When NpCuLa2S5 (space group Cmc21) is calculated with HSE, the calculated VBM–CBM gap is 0.00 eV.
We ran r²SCAN on GaZnRuNi (space group Pmmm) and found that its 450 nm reflectance is 52 %, its 550 nm reflectance is 52 %, its 633 nm reflectance is 53 % and its 650 nm reflectance is 54 %.